| Crystal | Theory | Electronic specific heat coefficient γ [mJ/(mol K²)] |
|---|---|---|
| γ-titanium aluminide | PBEsol with the coupling to phonons | 5.87 |